DFT results

When the (10-10) facet of Zr2Ge (zirconium germanide) [P-62m, #189] (slab thickness = 19.2 Å) is calculated with r2SCAN meta-GGA, the electronic density of states near the Fermi level (within about 0.2 eV) is 0.723 states/eV per atom.

We ran HSE06+D3(BJ) on an isolated sheet of Mo2ReS5Te [Cm, #8] (2 ML) and found that its electronic density of states near the Fermi level (within about 0.2 eV) is 0.264 states/eV per atom.

We ran HSE06 hybrid DFT on a (0001) surface slab of Ni-Ag-In compound Ni2AgIn2 (≈10-Å-thick layer with the outermost In substituted by Al, indices in the ordered crystal's lattice basis) and found that its electronic density of states near the Fermi level (within about 0.2 eV) is 0.414 states/eV per atom.

We ran r2SCAN+SOC on the (0001) facet of YbAl2Ge2 (ytterbium aluminum germanide) [P-3m1, #164] (slab thickness = 13.5 Å) (remark: doubtful) and found that its electronic density of states near the Fermi level (within about 0.2 eV) is 2.820 states/eV per atom.